hexagonal LaZnGe (P6<sub>3</sub>/mmc, no. 194); DFT (r2SCAN); mass per unit volume: 6.63 g/cm^3; formation energy ΔE<sub>cp</sub> relative to the most competing phases: -68 meV per atom; cohesive energy (E<sub>coh</sub>): 3.90 eV/atom; density of states at the Fermi energy: 0.37 per eV per atom
CuPt-ordered InGaP<sub>2</sub> (R3m, no. 160); DFT (r2SCAN); mass per unit volume: 4.45 g/cm^3; formation energy ΔE<sub>cp</sub> relative to the most competing phases: 42 meV per atom; cohesive energy (E<sub>coh</sub>): 3.41 eV/atom
tetragonal Mg<sub>4</sub>PdGa (I422, no. 97); DFT (r2SCAN); mass per unit volume: 3.95 g/cm^3; formation energy ΔE<sub>cp</sub> relative to the most competing phases: -8 meV per atom; cohesive energy (E<sub>coh</sub>): 2.66 eV/atom; density of states at the Fermi energy: 0.31 per eV per atom
cubic CaW<sub>53</sub> (Pm-3m, no. 221), no spin; DFT (r2SCAN); mass per unit volume: 18.79 g/cm^3; cohesive energy (E<sub>coh</sub>): 7.79 eV/atom; density of states at the Fermi energy: 0.391 per eV per atom
tetragonal Pr<sub>3</sub>Mg (I4/mmm, no. 139); DFT (r2SCAN); mass per unit volume: 5.71 g/cm^3; formation energy ΔE<sub>cp</sub> relative to the most competing phases: 37 meV per atom; density of states at the Fermi energy: 1.13 per eV per atom
tetragonal Ba<sub>3</sub>Nb<sub>2</sub>S<sub>7</sub> (I4/mmm, no. 139); r²SCAN+rVV10; mass per unit volume: 4.62 g/cm^3; formation energy ΔE<sub>cp</sub> relative to the most competing phases: 16 meV per atom; cohesive energy (E<sub>coh</sub>): 5.35 eV/atom; density of states at the Fermi energy: 0.23 per eV per atom
orthorhombic CoGa<sub>2</sub> (Fddd, no. 70); DFT (r2SCAN); mass per unit volume: 7.83 g/cm^3; formation energy ΔE<sub>cp</sub> relative to the most competing phases: 63 meV per atom; cohesive energy (E<sub>coh</sub>): 3.61 eV/atom; density of states at the Fermi energy: 0.49 per eV per atom
rhombohedral GdCuO<sub>2</sub> (R-3m, no. 166); r²SCAN+U+rVV10; mass per unit volume: 6.60 g/cm^3; formation energy ΔE<sub>cp</sub> relative to the most competing phases: 30 meV per atom
monoclinic FeTi<sub>15</sub>S<sub>32</sub> (C2, no. 5); DFT (r2SCAN); mass per unit volume: 3.17 g/cm^3; formation energy ΔE<sub>cp</sub> relative to the most competing phases: 39 meV per atom; cohesive energy (E<sub>coh</sub>): 4.93 eV/atom; density of states at the Fermi energy: 0.03 per eV per atom
YInTe3 (Cmc21); r²SCAN+rVV10; mass per unit volume: 5.41 g/cm^3; formation energy ΔE<sub>cp</sub> relative to the most competing phases: 25 meV per atom; cohesive energy (E<sub>coh</sub>): 3.93 eV/atom
Ta4Mo3Ir (Pmmm); DFT (r2SCAN); mass per unit volume: 15.19 g/cm^3; formation energy ΔE<sub>cp</sub> relative to the most competing phases: 16 meV per atom; cohesive energy (E<sub>coh</sub>): 7.30 eV/atom; density of states at the Fermi energy: 0.58 per eV per atom
triclinic Ca<sub>7</sub>NbSi<sub>2</sub>N<sub>9</sub> (P-1, no. 2); DFT (r2SCAN); mass per unit volume: 3.52 g/cm^3; formation energy ΔE<sub>cp</sub> relative to the most competing phases: 65 meV per atom; cohesive energy (E<sub>coh</sub>): 5.20 eV/atom
Ag2BeGeSe4 (I-4); DFT (r2SCAN); mass per unit volume: 5.53 g/cm^3; formation energy ΔE<sub>cp</sub> relative to the most competing phases: 8 meV per atom; cohesive energy (E<sub>coh</sub>): 3.36 eV/atom
monoclinic Tb<sub>3</sub>Be<sub>2</sub>Ge<sub>4</sub> (C2/m, no. 12); DFT (r2SCAN); mass per unit volume: 7.77 g/cm^3; formation energy ΔE<sub>cp</sub> relative to the most competing phases: -17 meV per atom; density of states at the Fermi energy: 0.25 per eV per atom
Ti24BN15 (R3), no spin; DFT (r2SCAN); mass per unit volume: 5.05 g/cm^3; cohesive energy (E<sub>coh</sub>): 6.30 eV/atom; density of states at the Fermi energy: 0.454 per eV per atom
monoclinic HgZr(AsO<sub>4</sub>)<sub>2</sub> (C2/m, no. 12); r²SCAN+rVV10; mass per unit volume: 5.18 g/cm^3; formation energy ΔE<sub>cp</sub> relative to the most competing phases: 22 meV per atom; cohesive energy (E<sub>coh</sub>): 4.80 eV/atom